Simulation summary

freestanding Hf$_{0.5}$Zr$_{0.5}$O$_{2}$ membrane with (100) faces and 6 cation layers, derived from the antipolar orthorhombic Pbca polymorph, 2 H$_{2}$O adsorbed on each side of the slab per 27 Å² cell, Hf and Zr on alternating planes, indexed to a 10.0 × 5.2 × 5.1 Å bulk cell
functional: HSE06 on r2SCAN+rVV10 geometries
remark: not checked against measurements
formation energy relative to monoclinic P21/c bulk and gas-phase H$_{2}$O at 0 K: 44.8 meV per cation
bulk energy difference ΔE, parent phase minus monoclinic (P21/c) phase: 55.4 meV per cation

freestanding ZrO$_{2}$ membrane with (-111) faces and 2 cation layers, derived from the monoclinic P21/c polymorph, adsorbate density 4 H$_{2}$O/44 Å² on each face
functional: PBEsol on r2SCAN+rVV10 geometries
remark: not checked against measurements
formation energy relative to monoclinic P21/c bulk and gas-phase H$_{2}$O at 0 K: -340.5 meV per cation

a free-standing (100) film of 6 cation layers cut from polar orthorhombic (Pca21) HfO2, polar axis c, with 1 H2O taken up on each face per 25 Å² cell
functional: PBEsol on r2SCAN+rVV10 geometries
remark: not checked against measurements
formation energy relative to monoclinic P21/c bulk and gas-phase H$_{2}$O at 0 K: 158.7 meV per cation
bulk energy difference ΔE, parent phase minus monoclinic (P21/c) phase: 60.0 meV per cation